DFT results

We ran HSE06 on Lu$_2$O$_3$ [R-3c, rhombohedral] (nonmagnetic calculation) and found that its heat of formation is -3.63 eV per atom. Experimentally, Lu2O3 (Ia-3) has a formation enthalpy of -1878.2 kJ/mol (298.15 K). We ran PBE on Zr$_2$Ir$_5$AlB$_2$ [P4/mbm, tetragonal] and found that its heat of formation is -0.83 eV per atom. When KLi2YBi2 [P-3m1] is calculated with r²SCAN, the heat of formation is -0.79 eV per atom. When AgMo$_3$Te$_3$ [P6$_3$/m, hexagonal] is calculated with r²SCAN, the heat of formation is -0.19 eV per atom. We ran r2SCAN+U on V$_2$O$_3$F [Imma, orthorhombic] and found that its heat of formation is -2.67 eV per atom. When Sr(ClO$_4$)$_2$ [Fddd, orthorhombic] is calculated with r2SCAN+rVV10, the heat of formation is -0.78 eV per atom. As measured, Sr(ClO4)2 (phase not stated) has a formation enthalpy of -762.69 kJ/mol (298 K). We ran r2SCAN+U on KMnGaF7 [Imma] and found that its heat of formation is -2.93 eV per atom. We ran r²SCAN on KBiSe2 [C2/c] and found that its heat of formation is -0.88 eV per atom. We ran r²SCAN on KMoSe$_2$ [Cmmm, orthorhombic] (nonmagnetic calculation) and found that its heat of formation is -0.82 eV per atom. We ran r²SCAN on Na$_2$Ag$_2$F$_9$ [C2, monoclinic] and found that its heat of formation is -1.68 eV per atom. When La2Ru3Si3 [P4/nmm] is calculated with r²SCAN, the heat of formation is -0.90 eV per atom. We ran r²SCAN on LaScIr$_4$ [F-43m, cubic] and found that its heat of formation is -0.72 eV per atom.